DFT results

Q: What does PBEsol ΔSCF on r2SCAN+rVV10 geometries give for a surface Hf atom (bonded to 6 O, and to C of the adsorbate; 1.5 Å below the adsorbate-free surface's top heavy atom; one of 2 alike) beside intact adsorbed MgCp2 on OH-terminated m-HfO2(-111) (terminal OH: 2.3 nm⁻², bridging OH: 2.3 nm⁻²) (adsorbed at a surface density of 0.76 × 10¹⁴ per cm²) (remark: its lab check passed, but had no case like this; partly dissociated, with a bond stretched by over 18%; less sure for a transition metal in a compound)?
A: The core-level Hf 4f7/2 binding-energy shift (relative to the substrate's own line) is 0.02 eV.